Q: What does PBEsol give for SnGeSi4 in Pmma, No. 51 (2:2 superlattice)?
A: The average bond length from Sn to its 4 closest atoms is 2.551 Å.